RbLi2BiCl6 (R-3), (11-20) surface, 6.6 Å film by BLYP+D3(BJ) (remark: doubtful: the cells may differ in a second way, such as a distortion that only some of them made, so their differences needn't come from the stated change) => ionization potential 6.67 eV
VO2 (I4/m), (100) surface, 10.0 Å film by HSE06 => ionization potential 6.99 eV
KTlCl2 (R3m, rhombohedral), (11-20) surface, 8.7 Å thick by PBEsol => ionization potential 5.51 eV
CsK2AsO4 (I-42m, tetragonal), (100) surface, 6.4 Å thick by HSE06 => ionization potential 5.28 eV
YCuS2 (P3m1), (11-20) surface, 5.8 Å film by PBEsol => ionization potential 4.50 eV
Cs2NbSeCl5 (I4mm, tetragonal), (100) surface, 14.6 Å thick by LDA => ionization potential 6.44 eV
Ge2Si (P2/m, monoclinic), (001) surface, 9.7 Å thick hydrogen-passivated film by vdW-DF3-opt2 => ionization potential 4.77 eV
CsNaPo (P4/nmm, tetragonal), (100) surface, 8.0 Å thick by HSE06 => ionization potential 4.13 eV